DFT results

Compound	Space group	System	Functional	Remark	Result	experimental value
PdSn	P6₃/mmc	(112̄0) surface	r2SCAN	-	surface energy per unit area 1.09 J/m2	-
TaNb₂AuC₂S	R3m	-	r2SCAN, Reuss's bound at 300 K	-	bulk modulus (Reuss bound) at room temperature calculated with r²SCAN 186.6 GPa	-
Na2CeHgF8	P4/nmm	-	r2SCAN	-	net spin moment 0.00 μB/atom	-
Cu₃PSe₂S₂	Fmm2	-	HSE06	-	calculated bandgap 1.36 eV	-
Sn₅O₆	P2₁/c	-	HSE06	-	calculated minimum direct band gap 2.25 eV; calculated band gap in the presence of spin-orbit coupling 2.12 eV	-
AlSi₂P	R3m	interstitial H	r2SCAN+rVV10	-	relaxation volume Ω_rel of an interstitial hydrogen atom 6.3 Å³; net cell magnetic moment change ΔM for one added H atom 0.00 Bohr magnetons	-
U₃Au₃Sn₄	I4̄3d	-	r2SCAN	-	calculated bandgap 0.00 eV	band gap = 0 eV (Y3Au3Sb4 type, a metal, no gap)
YAlO₃ perovskite	-	-	r2SCAN	-	heat of formation -3.64 eV per atom	formation enthalpy = -1813.4 kJ/mol (perovskite, 298 K)
Ca₅Y₄Ge₁₀	Amm2	-	r2SCAN	-	average volume per atom 23.4 A^3/atom	-
Hf₂Zr₅B₄N₄	R3m	(101̄7) surface	r2SCAN	-	surface energy per unit area 2.44 J/m2	-
ZrCo	Cmcm	(111) surface	r2SCAN	-	WF 3.96 eV	-
BaSr₂Cu₂Sc₂O₅Se₂	I4/mmm	-	r2SCAN	-	theoretical density 5.60 g/cm³; energy relative to competing phases -12 meV per atom; E_coh 5.56 eV per atom	-
TlLa₂SbO₆	P2₁/c	-	r2SCAN	-	net spin moment 0.00 μB/atom	-
YHf₂Re₆	I4₁/amd	(112) surface	r2SCAN	-	WF 4.22 eV	-
LiMnPO₄	Imma	-	r2SCAN+U	-	bulk elastic modulus 137 GPa	-
Mn₂Co₂RhSb₂	P4̄m2	-	r2SCAN	-	G 67 GPa; elastic modulus 173 GPa	-
Bi₆ThTcO₈(NO₃)₈	Cm	-	r2SCAN+rVV10	-	theoretical density 5.95 g/cm³; energy relative to competing phases 148 meV per atom; E_coh 4.17 eV per atom	-
BaYbO2	R-3m	-	LDA	-	G 71 GPa; elastic modulus 176 GPa	-
AgAl₅Te₂Se₆	C2	-	r2SCAN+rVV10	-	heat of formation -0.79 eV per atom	-
DyMn₄Al₈	I4/mmm	-	r2SCAN	4f moments left out	largest atomic magnetic moment 2.74 Bohr magnetons; net magnetization 0.00 T; magnitude of the spin polarization at the Fermi level 0.00 %; energy of the lowest non-ferromagnetic order relative to the ferromagnetic state -23 meV per magnetic atom	-
B₃AsO₆	P2₁2₁2₁	-	r2SCAN	-	theoretical density 2.48 g/cm³; energy relative to competing phases 26 meV per atom; E_coh 6.05 eV per atom	-
BaLa₉Al₂N₈	P4mm	-	r2SCAN	-	theoretical density 6.23 g/cm³; energy relative to competing phases 42 meV per atom; E_coh 5.41 eV per atom; N(E_F) 0.35 per eV per atom	-
Zr₂WOs₃	R3̄m	(213̄1) surface	r2SCAN	-	WF 3.94 eV	-
HfGaGe	Cmcm	-	r2SCAN	-	net spin moment 0.00 μB/atom	-